Computed values

At the r2SCAN+rVV10 level, Zr<sub>2</sub>S<sub>3</sub> (C2/m) shows a net spin moment of 0.00 μ_B/atom.

At the DFT-r2SCAN level, Nb2Mn3Co (P63/mmc) shows a net spin moment of 0.00 μ_B/atom.

According to DFT-r2SCAN, barium orthovanadate (Ba<sub>3</sub>V<sub>2</sub>O<sub>8</sub>) (R-3m) has a net spin moment of 0.00 μ_B/atom.

At the DFT-r2SCAN level, GaPdNb<sub>6</sub> (Pm-3) (remark: the magnetic order is undecided) shows a net spin moment of 0.21 μ_B/atom.

At the DFT-HSE06 level, tetragonal strontium titanium oxide (I4/mcm) shows a net spin moment of 0.00 μ_B/atom.

At the DFT-r2SCAN level, Pt<sub>3</sub>Sr<sub>2</sub> (Cmce) shows a net spin moment of 0.00 μ_B/atom.

At the r2SCAN+rVV10 level, Zr<sub>2</sub>ScSb (P4<sub>2</sub>/mmc) (remark: the magnetic order is undecided) shows a net spin moment of 0.01 μ_B/atom.

According to HSEsol, Zn<sub>8</sub>GeSi<sub>7</sub>Sb<sub>16</sub> (I-4) has a net spin moment of 0.00 μ_B/atom.

According to DFT-r2SCAN, Pd<sub>6</sub>Mg<sub>5</sub>Si (Cmmm) has a net spin moment of 0.00 μ_B/atom.

At the DFT-r2SCAN level, Mg4ZnO5 (C2/m) shows a net spin moment of 0.00 μ_B/atom.

At the r2SCAN+rVV10 level, MgAuGa (P-62m) shows a net spin moment of 0.00 μ_B/atom.

According to r2SCAN+rVV10, Zn<sub>4</sub>Cu<sub>7</sub>Ge (P-1) has a net spin moment of 0.00 μ_B/atom.

At the DFT-r2SCAN level, Ni<sub>2</sub>Hf<sub>2</sub>Mg<sub>7</sub> (Cmmm) shows a net spin moment of 0.00 μ_B/atom.

At the r2SCAN+rVV10 level, CuBi<sub>24</sub>Sb<sub>7</sub>Te<sub>48</sub> (Cm) shows a net spin moment of 0.00 μ_B/atom.

At the r2SCANh level, Sn<sub>8</sub>ZnCd<sub>7</sub>Cu<sub>16</sub>S<sub>32</sub> (I-42m) shows a net spin moment of 0.00 μ_B/atom.

At the DFT-r2SCAN level, lanarkite-type lead oxymolybdate shows a net spin moment of 0.00 μ_B/atom.